DFT results

## clean (10-10) facet of wurtzite-structure ZnO, reaction ZnCl2(py)* + pyridine(g) → ZnCl2(py)2* (py = pyridine) at a top Zn atom (originally bonded to 3 O), 1.34 nm² surface cell
HSE06-D3(BJ)//r2SCAN+rVV10 results
remark: not checked against measurements; a state may be metastable
reaction energy for uptake of the ligand: -1.01 eV

## Rh(EtCp)(CO) adsorbed on Rh(111)
rev-vdW-DF2 results
shortest bond from adsorbate Rh to surface Rh: 2.57 Å
minimum adsorbate–surface C–Rh distance: 1.94 Å
longest intra-adsorbate C-C bond length: 1.52 Å
largest Rh-C bond length inside the adsorbate: 2.27 Å
intramolecular C–O bond length of the adsorbed species: 1.18 Å

## amorphous InGaZnO4, Zn atom (bonded to 4 O; 3.28 Å from the defect) at interstitial H (charge -1; as H on metal; nearest metals In at 1.9 Å, In at 2.0 Å, Zn at 3.3 Å, Zn at 3.3 Å and Ga at 3.3 Å)
DFT (r2SCAN) results
remark: such values missed their lab check; a learned potential made the glass; usually not the lowest form at this charge; the sign means little, as η is near 1
⁶⁷Zn quadrupolar coupling constant C_Q: -8.9 MHz
asymmetry parameter of the nuclear quadrupole interaction: 0.97

## baddeleyite-type HfO2, sodium substitutional on hafnium, charge -2, spin 1/2, about C1 symmetry, nucleus: Hf with 7 O at 1.98 to 2.28 Å, 4.68 Å from the atom with the most spin
DD-PBE0 on HSE06 geometries results
remark: this charge is never the stable one; the isotropic part lacks core polarization
¹⁷⁷Hf isotropic hyperfine parameter a_iso: 2.05 MHz
¹⁷⁷Hf dipolar HFC A_dip (A∥ = A_iso + 2A_dip): 0.30 MHz

## substrate-free ZrO2 film 2 cation layers thick, cut parallel to the (111) plane of the cubic Fm-3m crystal, pristine surface, fixed symmetry
r2SCAN on r2SCAN+rVV10 geometries results
remark: not checked against measurements
parent bulk phase energy with the monoclinic (P21/c) bulk set to zero: 167.6 meV per cation

## bixbyite Y2O3, vanadium substitutional on yttrium, 24d Wyckoff site, 6 O neighbors at an average of 2.28 Å, most favourable growth conditions, Δμ_V = -0.05 eV and Δμ_Y = -2.87 eV relative to the elemental phases
r2SCAN with HSE06 band edges results
remark: not checked against measurements
energy of formation for net charge +2 with the electron chemical potential at the VBM: -4.09 eV
energy of formation for net charge +1 with the electron chemical potential at the VBM: -1.82 eV
energy of formation for net charge 0 with the electron chemical potential at the VBM: 1.11 eV
energy of formation for net charge -1 with the electron chemical potential at the VBM: 5.50 eV
energy of formation for net charge -2 with the electron chemical potential at the VBM: 11.29 eV
energy of formation for net charge -3 with the electron chemical potential at the VBM: 17.39 eV

## second intermediate in the cleavage of the V–O bond of the V2O5 cluster model VO(OH)2-OVO(OH)2 by HF2⁻ in aqueous solution, 3 further explicit waters, etchant at 1 mol/L, a path on which the metal first binds the new group; at this point: with the bond whole and a new group other than water on the metal
ωB97M-V/SMD//B3LYP-D4 results
Wiberg bond index of the V–O bond to the leaving group: 0.41
intrinsic atomic orbital partial charge on the central vanadium atom: 1.48 e
IAO charge on the leaving O: -0.74 e

## wurtzite GaN [P63mc], interstitial Co, charge +1, spin 1, about C3v symmetry, nucleus: Ga with 4 N at 1.94 to 1.96 Å, 3.81 Å from the atom with the most spin, mean of 3 alike
hybrid DFT (HSE06) results
remark: the isotropic part lacks core polarization
principal value of A(⁶⁹Ga) closest to zero: -0.27 MHz
⁶⁹Ga A-tensor eigenvalue of intermediate magnitude: -0.78 MHz
⁶⁹Ga principal hyperfine coupling constant (largest in magnitude): -1.49 MHz

## pristine CuO(111) surface, ligand transfer O* + NbF5 → O-NbF4* + F*, which hands F to a top Cu atom (originally bonded to 3 O), 1.39 nm² surface cell
rev-vdW-DF2//r2SCAN+rVV10 results
remark: not checked against measurements; a higher saddle may lie on the way; its electronic state is in doubt; r2SCAN+rVV10 distorts this crystal's cell
intrinsic barrier from the adsorbed state: 0.66 eV
saddle-point energy relative to the separated reactants: -0.75 eV
activation barrier in the reverse direction: 0.26 eV

## an isolated pair of neutral He and Sc atoms, lowest electronic state found, head-on collision, by centre-of-mass energy
scalar-relativistic MP2 results
remark: not checked against measurements
minimum internuclear distance at a collision energy of 1 eV: 1.786 Å
minimum internuclear distance at a collision energy of 3 eV: 1.426 Å
minimum internuclear distance at a collision energy of 10 eV: 1.121 Å
minimum internuclear distance at a collision energy of 30 eV: 0.838 Å
minimum internuclear distance at a collision energy of 100 eV: 0.553 Å
minimum internuclear distance at a collision energy of 300 eV: 0.3668 Å

## dangling bond on an As atom bonded to three Ga, near the HfO2–GaAs(110) interface, 1.2 Å into the GaAs from interface 2, the lower (110) face of GaAs against HfO2, total charge +1, reaction: among the atoms of As-H + H on an anion, a step that breaks As-H and O-H and forms As-H and As-H
hybrid DFT (HSE06) results
remark: one path at one site in one model; a more direct path may be much lower; not checked against measurements
activation energy of the forward reaction: 1.59 eV

## reaction Al(C2H5)* → Al* + C2H5* on Al-terminated Al3Ta(110)
rev-vdW-DF2 results
breaking Al-C bond distance at the TS: 2.16 Å
ν‡ (magnitude of the imaginary frequency, fixed slab): 74 cm⁻¹
net atomic Bader charges summed over the adsorbate in the transition state: -0.31 e
ZPE difference between transition state and initial state: -0.04 eV

## one Ru atom on suspended single-layer 1T-TiS2 with a closest-spaced pair of V_S, one per face, TS for passing through the sheet
r2SCAN+rVV10 results
atom–sheet distance, measured from the sheet's mid-plane: 0.21 Å
Bader charge on the Ru atom: -0.31 e
nearest-neighbour Ru–Ti distance: 2.24 Å
nearest-neighbour Ru–S distance: 2.39 Å
ΔE_def(sheet): 0.97 eV

## Ru [#194], pure shear stress on the (10-10) plane in the [-12-10] direction
DFT (PBEsol) results
remark: not checked against measurements; in r2SCAN an instability sets in before the peak
engineering shear strain γ at the ideal shear strength: 17.5 %

## an intermediate of the gas-phase ligand exchange Ga(C2H5)3 + AlH3 → GaH(C2H5)2 + AlH2(C2H5), singlet, with both the old and the new bonds
ωB97X-D3(BJ) results
Al–C separation for the bond created by the reaction: 2.12 Å
MBO of the Al–C bond that forms in the reaction: 0.62

## CH2N* -> CH2* + N* on IrSi(011) with Si termination, in the b < a < c setting
rev-vdW-DF2 results
breaking C-N bond distance at the TS: 1.89 Å
ν‡ (magnitude of the imaginary frequency, fixed slab): 528 cm⁻¹
net atomic Bader charges summed over the adsorbate in the transition state: -1.58 e
ZPE difference between transition state and initial state: -0.05 eV